{"compound": "(111)-oriented fluorite-type BaCl2 surface", "system": "8.4 Å thin film", "method": "DFT-r2SCAN", "surface formation energy [J m-2]": 0.22}
{"compound": "chalcopyrite BeSnAs2", "space_group": "I-42d", "system": "Al_Sn, on 1 of 8 sublattice sites", "method": "DFT-r2SCAN", "length of lattice vector a [Å]": 5.576, "c lattice constant [Å]": 11.27, "average distance from the dopant site to its 4 nearest neighbors [Å]": 2.472, "relative change in volume per atom [%]": -1.549}
{"compound": "Al2CO", "space_group": "P-6m2", "system": "(11-20) surface, 6.9 Å film", "method": "HSE06@PBE", "calculated E_gap [eV]": 3.23}
{"compound": "(100)-oriented tetragonal YNi2B2C surface", "space_group": "I4/mmm", "system": "7.0 Å thin film", "method": "DFT-PBE", "remark": "doubtful: it includes the strain energy of another functional's geometry", "surface formation energy [J m-2]": 2.17}
{"compound": "monoclinic NbW3S4Se4", "space_group": "Cm", "method": "r²SCAN+D3(BJ)", "mean interlayer spacing ⟨d⟩ [Å]": 6.294}
{"compound": "(010)-oriented orthorhombic Zr3CN2 surface", "space_group": "Immm", "system": "4.6 Å thin film", "method": "DFT-PBEsol", "surface formation energy [J m-2]": 1.77}
{"compound": "rhombohedral PtAg3Cu4", "space_group": "R3m", "method": "DFT-r2SCAN", "remark": "doubtful: it includes the strain energy of another functional's geometry", "formation energy per atom [eV per atom]": 0.05}
{"compound": "orthorhombic ordered In0.5Ga0.5P0.75As0.25", "space_group": "Pmm2", "system": "V_In^{0} (next to 2 As and 2 P), 32-atom supercell, referenced to the pure elements", "method": "DFT-PBE", "remark": "doubtful: it includes the strain energy of another functional's geometry", "formation energy E_f [eV]": 2.63}